Ru(10-10) slab, initially bare, with Br surface coverage of 13.1 atoms per square nanometre, removal of one surface atom as RuBr4(g), 0.92 nm² cell by rev-vdW-DF2//r2SCAN+rVV10 (remark: not checked against measurements; a rebuilt layer, which a real surface needn't reach; an upper bound; its electronic state is in doubt; r2SCAN+rVV10's magnetism here may be an artefact) -> energy required for removal at the least strongly held site found, any ligands being taken from the surface 0.32 eV